Calculated properties

| formula | symmetry | case | method | result |
|---|---|---|---|---|
| wurtzite AlN | - | Sc substituting for Al adjacent to a missing Al atom, charge -2, spin 1/2, about C1 symmetry, nucleus: Al with 4 N at 1.86 to 1.89 Å, 1.89 Å from the atom with the most spin | r²SCAN on HSE06 geometries | quadrupole coupling constant C_Q(²⁷Al) -4.29 MHz; N↑ − N↓ in the atom's Voronoi cell 0.001 electrons |
| α-Al2O3 | R-3c | interstitial Ta, charge 0, spin 1/2, about C1 symmetry, nucleus: Al with 5 O at 1.79 to 2.05 Å, 2.31 Å from the atom with the most spin | HSE06 | quadrupole coupling constant C_Q(²⁷Al) -14.4 MHz; η_Q 0.18; N↑ − N↓ in the atom's Voronoi cell 0.008 electrons; l = 0 projected spin population in the atom's PAW sphere -0.004 electrons; integrated p spin density inside the atomic PAW sphere -0.002 electrons; d contribution to the site's PAW-sphere spin magnetisation 0.003 electrons |